Simulation summary

- MgNiO2 in R-3m: r2SCAN+U volume 9 Å³ per atom
- monoclinic TiTc$_{2}$O$_{6}$ in #14: r²SCAN net magnetic moment 0.0 μB per atom